Simulation summary

DFT-PBEsol gives B2 Ga2 P3 Sb1 (R3m, #160) a hole effective mass m_h* harmonically averaged over directions of 0.236 m₀.
hybrid DFT (HSE06) gives Al6 Ga2 Mn1 (P-62m, #189) (P-62m configuration, 67% heteroatomic pairs) (remark: not the ground state; doubtful) a N(E) within ~0.4 eV of E_F of 0.251 states/eV per atom.
DFT-PBEsol gives PuCoC2 (Amm2) (+1.5% biaxial strain in the (001) plane) a largest Pu–ligand distance in the first coordination shell of 2.978 Å and a strain perpendicular to the (001) plane of -1.338 %.
hybrid DFT (HSE06) gives Cr3 Cu2 S8 Ta1 (R-3m, #166) (120° spin structure) a total magnetic moment per atom of 0.00 μB/atom.
DFT (r2SCAN) predicts that NiCoSe3 (Cmc21) has a density of 7.016 g/cm³, an average distance from each atom to its closest neighbor of 2.388 Å, a lattice constant a of 3.587 Å, a b-axis lattice constant of 18.20 Å, a unit cell dimension c of 5.141 Å and an avg. NN distance at the Ni site (6 neighbors) of 2.410 Å.
hybrid DFT (HSE06) gives Cd1 Co6 Cu2 Si3 (Cmmm, #65) (remark: doubtful: a missing or small moment may come from starting with too little spin, or none) a N(E) within ~0.4 eV of E_F of 0.303 states/eV per atom.
DFT (r2SCAN) predicts that Cu2ZnGeTe4 (Aem2) has a cell volume per atom of 27.4 Å3/atom.
PET-OMat-S (machine-learned potential) gives Al1 Co2 Cu1 (P4/mmm, #123) (remark: without LO-TO splitting) a top zone-centre optical mode of 350 cm⁻¹.